First-principles data

When Bi1 O8 Sb1 Y2 in Cmmm is calculated with SevenNet-0 (machine-learned potential), the formation energy is -2.2 eV/atom. We ran r²SCAN on FrCs3CuBr3 in Amm2 and found that its formation energy is -1.4 eV/atom. When Ca2 Co4 Ge3 P1 in P4mm is calculated with HSE (remark: doubtful), the formation energy is -0.4 eV/atom. When Fe5Al6 in Immm is calculated with MACE-MPA-0 (machine-learned potential), the formation energy is -0.3 eV/atom. We ran DFT-LDA on Ni1 Ru4 in Immm (remark: doubtful: it includes the strain energy of another functional's geometry) and found that its formation energy is 0.1 eV/atom. We ran SCAN on Ga3Al3P2As4 in Pm (remark: doubtful: it includes the strain energy of another functional's geometry) and found that its formation energy is -0.5 eV/atom. When N8 Se1 Te3 Zr8 in Imm2 is calculated with PET-OMAD-S (machine-learned potential), the formation energy is -1.6 eV/atom. When Au7 Pd2 in P-31m is calculated with HSE (remark: doubtful: it includes the strain energy of another functional's geometry), the formation energy is -0.1 eV/atom.